Simulation summary

Task: estimate the DFT (r2SCAN) result for a zirconium monovacancy in HfZrO₄ in Pc, monoclinic (μ_tot(q = -1) = 1 μB, μ_tot(q = -2) = 0 μB) (remark: from an extrapolated curve; such barriers missed their lab check, and real ones can be far lower).
Answer: Marcus capture barrier (electron capture at charge -1) 0.93 eV

Q: What does LAK on r2SCAN geometries give for an O atom (bonded to 4 Ga; to 3 Ga without the defect; 3.53 Å from the defect) at an O vacancy (charge +2; the missing O was bonded to 3 Ga; nearest metals Ga at 2.6 Å, Ga at 2.8 Å, Ga at 2.8 Å, Ga at 3.0 Å and Ga at 3.2 Å) in am-Ga₂O₃ (remark: such values missed their lab check; a learned potential made the glass)?
A: The quadrupole coupling C_Q of ¹⁷O is -3.75 MHz.

Q: What does RPBE//rev-vdW-DF2 give for Al(Me-amd)I adsorbed on Al/Rh-terminated RhAl(110) (Me-amd: N,N'-dimethylacetamidinate) (remark: the same calculation in rev-vdW-DF2 missed its lab check; a pose with a barely broken bond is lower; some starts fell apart, so it may be short-lived)?
A: The formation energy (against Al(s), CH4(g), NH3(g), HI(g) and H2(g)) is 2.05 eV.

Task: estimate the HISS result for substitutional F on the O site in amorphous In-Ga-O (In:Ga = 1:5) (former O site (originally 3 × Ga at 1.91/2.06/2.07 Å, 1 × In at 2.33 Å), EF at CB edge, vs. 1/2 F₂ and 1/2 O₂) (remark: a learned potential made the glass; not checked against measurements; one site in one model).
Answer: formation energy (charge +1) -0.33 eV and formation energy (charge -1) 0.54 eV

Q: What does ωB97M-V//ωB97X-D3(BJ) give for gaseous SiHI (name: iodosilylene)?
A: The Si 3p share of the extra electron's orbital in the relaxed anion is 90 %, the I 5p share of the extra electron's orbital in the relaxed anion is 8 % and the root-mean-square radius of the extra electron's orbital in the relaxed anion is 2.0 Å.

Q: What does ωB97X-D3(BJ) give for gaseous PF2Br⁺ (doublet, cation of: bromodifluorophosphine)?
A: The P-F distance (center to ligand) is 1.519 Å, the P-Br distance is 2.091 Å, the Br-P-F angle is 111 degrees and the F-P-F angle is 105 degrees.

Q: What does r2SCAN-D4//ωB97X-D3(BJ) give for the bimolecular gas-phase abstraction step SiH₃ + ScCl₃ → SiH₃Cl + ScCl₂ (remark: the same calculation in ωB97M-V missed its lab check on activation energies; the saddle lies below the separated products)?
A: The activation enthalpy at 298 K (from separated reactants, doublet path) is -23.4 kJ/mol.

Q: What does r2SCAN+rVV10 give for 2 ML of pseudomorphic Ir on Ru(0001) (remark: the program warned about an electronic state; the added element's arrangement is assumed)?
A: The d-band centre of top-layer Ir relative to the Fermi level is -2.33 eV.

Task: estimate the r2SCAN+rVV10 result for 3.12 cat.% La + 3.12 cat.% Gd co-doped tetragonal Hf₀.₅Zr₀.₅O₂ (P42/nmc) with compensating O vacancies on 1.56% of O sites (no applied stress, one SQS realization with cell contents Hf₁₅Zr₁₅LaGdO₆₃) (remark: this method missed its lab check; the tetragonal cell is distorted, and is tetragonal only on average; the cell is held, and may deform if free; linear only in small fields).
Answer: mean static permittivity (at fixed strain) 37.7, lowest principal static permittivity (at fixed strain) 21.5, middle principal static permittivity (at fixed strain) 40.5 and highest principal static permittivity (at fixed strain) 51.2

Task: estimate the DFT (r2SCAN) result for In2O3 (Ia-3) with Si on 6.25% of the In sites (1.9×10²¹ cm⁻³) (periodic array of neutral dopants, site beside 6 O, at the undoped r2SCAN lattice, site symmetry -3, no spin-orbit coupling) (remark: not checked against measurements; another form is close in energy, and other methods may prefer it).
Answer: shift of the valence band edge on doping (aligned at the host's cores) 0.005 eV, spectral weight kept by the valence band edge 77 %, share of the valence band edge on Si 0.1 %, shift of the conduction band edge on doping (aligned at the host's cores) -0.121 eV, spectral weight kept by the conduction band edge 97 % and share of the conduction band edge on Si 1.9 %

Q: What does DFT (PBEsol) give for CaAg₂ in Imma, orthorhombic (structure optimized with r2SCAN, axes chosen so that c > b > a)?
A: The ballistic conductance per area (across the (111) plane) is 0.530 ×10¹⁵ S/m².

Q: What does r2SCAN+rVV10 give for monoclinic P21/c Hf₀.₅Zr₀.₅O₂ with 3.12% cation-site Ba doping and 1.56% of O sites vacant for charge compensation (epitaxially strained to the (001) plane of the polar phase at -1% biaxial strain, in its own lowest-energy orientation, single Zr₁₆Hf₁₅BaO₆₃ SQS)?
A: The mean Born effective charge of Ba is 2.89 e, the mean Born effective charge of Hf is 5.18 e, the mean Born effective charge of Zr is 5.24 e and the mean Born effective charge of O is -2.61 e.

Q: What does r2SCAN+rVV10 give for atomic H adsorbed on hydroxylated monoclinic HfO2(-111), with 2.3 terminal OH, 2.3 bridging OH and 2.3 H2O per nm² (0.76/nm² coverage)?
A: The deformation energy of the surface is 0.88 eV, the interaction energy of the deformed adsorbate and surface is -1.48 eV, the nonlocal dispersion term of the adsorption energy is -0.07 eV, the zero-point energy change on adsorption is 0.28 eV and the highest harmonic wavenumber of the adsorbate is 3167 cm-1.

Task: estimate the PBE0-D3(BJ) result for the gas-phase reaction Al(NEt2)3 + HF → AlF(NEt2)2 + HNEt2 (remark: not checked against measurements).
Answer: reaction enthalpy at 298 K -103.0 kJ/mol and reaction entropy at 298 K and 1 bar 47 J/(mol K)

Task: estimate the RPBE result for an isolated Cu adatom on Mo(110) with a 0.5 ML (2×1) overlayer of O occupying threefold hollow sites (remark: the same calculation in r2SCAN+rVV10 missed its lab check on metal adatoms).
Answer: adsorption energy from the free atom (negative if bound) -2.149 eV

Task: estimate the harmonic transition-state theory on r2SCAN+rVV10//rev-vdW-DF2 result for the elementary step SiBrCl₃* + * → SiBrCl₂* + Cl* on Mo₅Si₃(110) with Si termination (remark: the same calculation in rev-vdW-DF2 missed its lab check on barriers).
Answer: log10 of the forward rate constant in s⁻¹ (200 °C) 5.7, log10 of the forward rate constant in s⁻¹ (300 °C) 6.8, log10 of the forward rate constant in s⁻¹ (400 °C) 7.7, log10 of the backward rate constant in s⁻¹ (300 °C, per site at unit coverages) -6.5 and log10 of the reaction probability per collision from the gas (300 °C) -6.0

Q: What does r2SCAN ΔSCF give for an In atom (with a share of the trapped electrons; neighbours O at 2.09, 2.16, 2.24 and 2.26 Å; nearest metal In at 3.11 Å; 2.04 Å from the defect) at an O vacancy (charge 0; the missing O was bonded to 3 In; nearest metals In at 1.7 Å, In at 2.0 Å, In at 2.6 Å, In at 3.8 Å and In at 3.8 Å) in am-In₂O₃ (remark: not checked against measurements; a learned potential made the glass; it may ionize in a larger cell)?
A: The core-level In 3d binding-energy shift (relative to its element's mean in the defect-free film) is -0.29 eV.

Q: What does HSE06 on r2SCAN geometries give for an O atom (bonded to 2 In and 1 Zn; 3.43 Å from the defect) at interstitial H (charge -1; as a hydroxyl; nearest metals In at 2.6 Å, In at 2.7 Å, Ga at 2.8 Å, In at 2.8 Å and In at 3.0 Å) in a-InGaZnO₄ model prepared by cooling at 270 K/ps (remark: such values missed their lab check; a learned potential made the glass; metals trap two of the electrons, and in HSE06 such forms are almost never as stable as charge +1; includes a lasting rearrangement of the glass)?
A: The quadrupole coupling C_Q of ¹⁷O is 5.10 MHz.

Q: What does HSE06-D3//r2SCAN+rVV10 give for Si₂H₆/α-Al₂O₃(0001) (clean surface) (molecularly adsorbed at 0.73 per nm²) (remark: not checked against measurements; at best metastable, as a reacted form is lower in r2SCAN+rVV10)?
A: The adsorption energy (negative if bound) is -0.98 eV.

Q: What does a collision-limit estimate on r2SCAN-D4//PBE0-D3(BJ) give for the gas-phase reaction SiCl3(OCH2CF3) → SiCl3 + OCH2CF3 (remark: not checked against measurements)?
A: The log10 of an upper bound on the high-pressure rate constant in s⁻¹ (200 °C) is -29.9, the log10 of an upper bound on the high-pressure rate constant in s⁻¹ (300 °C) is -21.1 and the log10 of an upper bound on the high-pressure rate constant in s⁻¹ (400 °C) is -15.0.

Q: What does rev-vdW-DF2 give for gaseous TaCl4F, the monomer of Ta4Cl16F4 (from the crystal with space group I-4, 1 formula unit per primitive cell)?
A: The dipole moment is 0.30 D and the lowest harmonic wavenumber is 68 cm-1.

Task: estimate the CCSD(T)//PBE0-D3(BJ) result for the gas-phase reaction Pt(CH2CHCH2)2 → Pt + CH2CHCH2CH2CHCH2 (remark: the same calculation in ωB97M-V missed its lab check on main-group barriers; the saddle lies below the separated products; the products need a change of spin).
Answer: activation enthalpy at 298 K (one step) 214.4 kJ/mol

Task: estimate the RPBE//r2SCAN+rVV10 result for isopropoxodimethylaluminium adsorbed on clean Cu(111) (0.88 nm² surface unit cell) (remark: not checked against measurements).
Answer: molecular adsorption energy (negative if bound) 0.36 eV

Q: What does LAK on r2SCAN geometries give for an In atom (bonded to 6 O; 2.59 Å from the defect) at interstitial H (charge -1; as a hydroxyl; nearest metals Ga at 2.5 Å, Ga at 2.5 Å, In at 2.5 Å, In at 2.6 Å and In at 2.7 Å) in amorphous In-Ga mixed oxide with a molar In-to-Ga ratio of 3:1 (remark: such values missed their lab check, which had only other elements; a learned potential made the glass; metals trap two of the electrons, and in HSE06 such forms are almost never as stable as charge +1)?
A: The quadrupole coupling C_Q of ¹¹⁵In is -197 MHz.